Calculations on the P-Al pair (PSi–AlSi) in sinoite (disilicon dinitride oxide) (defect charge 0, C1 point symmetry) with PBEsol at r2SCAN's lattice yield a length of the defect's P-O bond of 1.527 Å.